DFT results

## orthorhombic CsMgSbTe3 [Cmc21]
r2SCAN+rVV10 results
barycentre of the filled part of the Te 5s band referenced to the valence band edge Ev: -10.60 eV
5p orbital population per Te atom (occupied states): 4.8
barycentre of the filled part of the Te 5p band referenced to the valence band edge Ev: -1.98 eV

## orthorhombic Ag2CdSiSe2S2 [Fmm2]
r2SCAN results
barycentre of the filled part of the Se 4p band referenced to the valence band edge Ev: -2.92 eV
3p orbital population per S atom (occupied states): 4.9
barycentre of the filled part of the S 3p band referenced to the valence band edge Ev: -3.48 eV

## orthorhombic K3CeP2 [Ibam]
r2SCAN+rVV10 results
barycentre of the filled part of the P 3p band referenced to the valence band edge Ev: -1.63 eV

## Ba3Bi6GeSe13 [P21/m]
r2SCAN+rVV10 results
barycentre of the filled part of the Ge 4s band referenced to the valence band edge Ev: -6.40 eV
4p orbital population per Ge atom (occupied states): 1.8
4p orbital population per Se atom (occupied states): 4.8
barycentre of the filled part of the Se 4p band referenced to the valence band edge Ev: -2.11 eV